Calculated properties

B8O (Cm)
functional: r2SCAN
remark: signs depend on the cell's orientation
piezoelectric constant e31: 0.00 C/m2
piezoelectric constant e32: 0.02 C/m2
piezoelectric constant e33: 0.09 C/m2
piezoelectric constant e35: -0.03 C/m2